Computed values

crystal, symmetry, case, method, remark, result
AgAu, Pmma, -, N12, -, volume 17.2 A^3/atom
HOF, "P2₁2₁2₁, no. 19", external pressure of 4 GPa, HSE06+D3, -, calculated energy gap 6.44 eV
Pd₃W, "I4/mmm, no. 139", [110] axis strained uniaxially by +2%, HISS, -, calculated energy gap 0.00 eV
RaSrBr4, R-3m, -, DFT (PBEsol), -, incompressibility 29 GPa
ZrSi₃C₄, "P-4m2, no. 115", -, DFT (r2SCAN), -, volume 11.7 A^3/atom
Sn₂WZrSe₆S₂, "C2/m, no. 12", -, hybrid DFT (HSE06), -, calculated energy gap 0.00 eV
TaRbSI₄, "C2, no. 5", -, r²SCAN+D3(BJ), without LO-TO splitting, highest phonon wavenumber at q = 0 (without LO–TO splitting) 451 cm-1
WMo₃O₁₂, "P1, no. 1", -, DFT (r2SCAN), -, volume 13.2 A^3/atom
CdPb₂SeS₂, "C2/c, no. 15", -, DFT (PBEsol), doubtful: it relaxed to a cell whose proportions differ from the given one's by over 8%, E_form -0.53 eV per atom
Li₂RbF₃, "I4/mmm, no. 139", -, G0W0+BSE, -, Eb^exc of the direct-exciton ground state 1.601 eV; lowest dipole-allowed exciton energy 10.50 eV; n at 589 nm including e–h interaction 1.457
Sc2ZnIn, P4/mmm, +4.5% shear strain between [100] and [001], hybrid DFT (HSE06), -, DOS within ~0.2 eV of EF 0.501 states/eV per atom; average Fermi velocity 4.196 10⁵ m/s; energy relative to the unstrained structure 10.29 meV atom⁻¹; σ_shear 3.546 GPa
Au₂MgSrSi₂, "P-3m1, no. 164", -, hybrid DFT (HSE06), -, incompressibility 78 GPa
AlZn₈, "I4/mmm, no. 139", -, SevenNet-l3i5 (machine-learned potential), -, lowest zone-center optical phonon frequency (negative if imaginary) 67.10 cm-1
VTaC₂, "P4/mmm, no. 123", -, HISS, -, calculated energy gap 0.00 eV
ScAsS4, P-1, -, rVV10, doubtful, orientationally averaged effective hole mass (harmonic average) 1.220 m_0
CuAu₂Pt₃, "P-3m1, no. 164", -, EAM (force field), -, volume 15.0 A^3/atom
NiPdSi₂, "Pmm2, no. 25", -, BLYP, -, E_form -0.19 eV per atom
HfCa₂S₄, "I4/mmm, no. 139", -, DFT (r2SCAN), -, orientationally averaged effective hole mass (harmonic average) 0.715 m_0; median energy of optical excitations 4.895 eV
GaCuMg₂Sr, "I4mm, no. 107", -, PET-OMAD-S (machine-learned potential), -, E_form -0.19 eV per atom
Ca3BAsO3, P63/mmc, -, SCAN+rVV10, -, conduction-band effective mass 0.29 m_0
InZnLaMg, "F-43m, no. 216", -, DFT (PBEsol), -, lowest zone-center optical phonon frequency (negative if imaginary) 97.01 cm-1
Rb2LuGaCl6, R-3, -, DFT (r2SCAN), -, conduction-band effective mass 0.83 m_0
CuPtTiMg, "F-43m, no. 216", cell parameters taken from MgTiPtPd, DFT (r2SCAN), -, EPC constant λ 0.580; electron MFP at 300 K 2.614 nm
NiSi2, Pnnm, -, DFT (r2SCAN), -, lowest zone-center optical phonon frequency (negative if imaginary) 37.14 cm-1